| Compound | Space group | Functional | Result |
|---|---|---|---|
| NSn2Ti4 | Pbam, #55 | DFT-r2SCAN | tin electric field gradient (V_zz) -18.1 ×10²¹ V/m²; Sn-site field-gradient asymmetry parameter 0.50; nitrogen electric field gradient (V_zz) -1.05 ×10²¹ V/m²; N-site field-gradient asymmetry parameter 0.32; magnitude of the N quadrupole coupling constant 0.517 MHz; maximum nitrogen nuclear quadrupole resonance (NQR) frequency 0.429 MHz |
| C9H4BrN3S2 | P21/c, #14 | r²SCAN+rVV10 | bromine electric field gradient (V_zz) 76.4 ×10²¹ V/m²; Br-site field-gradient asymmetry parameter 0.13; magnitude of the Br quadrupole coupling constant 570 MHz; maximum bromine nuclear quadrupole resonance (NQR) frequency 286 MHz |
| NbNi4Rh | F-43m, #216 | DFT-r2SCAN | niobium electric field gradient (V_zz) 0.00 ×10²¹ V/m²; nickel electric field gradient (V_zz) 0.15 ×10²¹ V/m²; Ni-site field-gradient asymmetry parameter 0.00; magnitude of the Ni quadrupole coupling constant 0.589 MHz; maximum nickel nuclear quadrupole resonance (NQR) frequency 0.295 MHz; rhodium electric field gradient (V_zz) 0.00 ×10²¹ V/m² |
| C9H11ClCu2O10 | Cmcm, #63 | r²SCAN+rVV10 | copper electric field gradient (V_zz) -14.3 ×10²¹ V/m²; Cu-site field-gradient asymmetry parameter 0.07; magnitude of the Cu quadrupole coupling constant 76.0 MHz; maximum copper nuclear quadrupole resonance (NQR) frequency 38.0 MHz; chlorine electric field gradient (V_zz) -2.75 ×10²¹ V/m²; Cl-site field-gradient asymmetry parameter 0.16 |
| Ca3MgS8Y3 | R-3m, #166 | DFT-r2SCAN | magnesium electric field gradient (V_zz) 0.01 ×10²¹ V/m² |
| PPd3 | Pnma, #62 | DFT-r2SCAN | phosphorus electric field gradient (V_zz) -1.70 ×10²¹ V/m²; P-site field-gradient asymmetry parameter 0.29 |
| Ca2In3Pd | P63/mmc, #194 | DFT-r2SCAN | calcium electric field gradient (V_zz) 0.67 ×10²¹ V/m²; Ca-site field-gradient asymmetry parameter 0.00; magnitude of the Ca quadrupole coupling constant 0.665 MHz; maximum calcium nuclear quadrupole resonance (NQR) frequency 0.143 MHz; indium electric field gradient (V_zz) -9.12 ×10²¹ V/m²; In-site field-gradient asymmetry parameter 0.41 |
| AsTeS3 | P21/c | r²SCAN+rVV10 | arsenic electric field gradient (V_zz) -15.5 ×10²¹ V/m²; As-site field-gradient asymmetry parameter 0.04; magnitude of the As quadrupole coupling constant 116 MHz; maximum arsenic nuclear quadrupole resonance (NQR) frequency 58.2 MHz; tellurium electric field gradient (V_zz) -62.9 ×10²¹ V/m²; Te-site field-gradient asymmetry parameter 0.30 |
| AgBr6NbRb | P-31c, #163 | r²SCAN+rVV10 | rubidium electric field gradient (V_zz) 0.134 ×10²¹ V/m²; Rb-site field-gradient asymmetry parameter 0.00; magnitude of the Rb quadrupole coupling constant 0.432 MHz; maximum rubidium nuclear quadrupole resonance (NQR) frequency 0.216 MHz; silver electric field gradient (V_zz) 0.42 ×10²¹ V/m²; Ag-site field-gradient asymmetry parameter 0.00 |
| Cu4NiZn4 | I4/mmm, #139 | DFT-r2SCAN | nickel electric field gradient (V_zz) 1.96 ×10²¹ V/m²; Ni-site field-gradient asymmetry parameter 0.00; magnitude of the Ni quadrupole coupling constant 7.67 MHz; maximum nickel nuclear quadrupole resonance (NQR) frequency 3.84 MHz; copper electric field gradient (V_zz) -1.98 ×10²¹ V/m²; Cu-site field-gradient asymmetry parameter 0.55 |
| Na2TiV2S6 | C2/m | DFT-r2SCAN | sodium electric field gradient (V_zz) -0.54 ×10²¹ V/m²; Na-site field-gradient asymmetry parameter 0.34; magnitude of the Na quadrupole coupling constant 1.36 MHz; maximum sodium nuclear quadrupole resonance (NQR) frequency 0.691 MHz; titanium electric field gradient (V_zz) 2.55 ×10²¹ V/m²; Ti-site field-gradient asymmetry parameter 0.34 |
| C14H9MnO7 | P-1 | r²SCAN+rVV10 | manganese electric field gradient (V_zz) 7.14 ×10²¹ V/m²; Mn-site field-gradient asymmetry parameter 0.50; magnitude of the Mn quadrupole coupling constant 57.0 MHz; maximum manganese nuclear quadrupole resonance (NQR) frequency 16.4 MHz |
| NbRuTa2 | P4/mmm, #123 | DFT-r2SCAN | tantalum electric field gradient (V_zz) 5.97 ×10²¹ V/m²; Ta-site field-gradient asymmetry parameter 0.14; magnitude of the Ta quadrupole coupling constant 457 MHz; maximum tantalum nuclear quadrupole resonance (NQR) frequency 97.8 MHz; niobium electric field gradient (V_zz) -6.39 ×10²¹ V/m²; Nb-site field-gradient asymmetry parameter 0.00 |
| MgPd3B | Cm | DFT-r2SCAN | boron electric field gradient (V_zz) 0.54 ×10²¹ V/m²; B-site field-gradient asymmetry parameter 0.08; magnitude of the B quadrupole coupling constant 0.530 MHz; maximum boron nuclear quadrupole resonance (NQR) frequency 0.265 MHz |
| HfMg14Nb | Amm2, #38 | DFT-r2SCAN | hafnium electric field gradient (V_zz) -9.92 ×10²¹ V/m²; Hf-site field-gradient asymmetry parameter 0.49; magnitude of the Hf quadrupole coupling constant 808 MHz; maximum hafnium nuclear quadrupole resonance (NQR) frequency 169 MHz; niobium electric field gradient (V_zz) -1.20 ×10²¹ V/m²; Nb-site field-gradient asymmetry parameter 0.56 |
| BaPt3Ga5 | Cmcm | DFT-r2SCAN | barium electric field gradient (V_zz) 0.54 ×10²¹ V/m²; Ba-site field-gradient asymmetry parameter 0.88; magnitude of the Ba quadrupole coupling constant 3.09 MHz; maximum barium nuclear quadrupole resonance (NQR) frequency 1.73 MHz |